{"compound": "amorphous indium-gallium oxide (1:5 In:Ga)", "system": "O atom (neighbours Ga at 1.81 Å (which has 4 O), In at 2.15 Å (6 O), In at 2.15 Å (6 O)), quenched structure 5, no defects, broadening of 1 eV, energy axis shifted so the ZnO peak matches experiment", "method": "r2SCAN with a full core hole", "remark": "not checked against measurements; a learned potential made the glass", "O K-edge absorption cross section at the 1st of 3 peaks [Mb]": 1.26, "O K-edge absorption cross section at the 2nd of 3 peaks [Mb]": 0.79, "O K-edge NEXAFS cross section at the 3rd of 3 maxima [Mb]": 0.86}